Simulation summary

Crystal  System  Method  Remark  Lattice thermal conductivity at 300 K (with only the defect's force-constant change) [W/(m K)]
3C-SiC  Sb substitutional on C, charge +1, defect conc. 1E20 cm-3, w/o free-carrier scattering  r2SCAN + T-matrix and Boltzmann transport  this method missed its lab check on dopants that give free carriers; the defect's scattering is probably a little low; may not be converged in the phonon mesh  318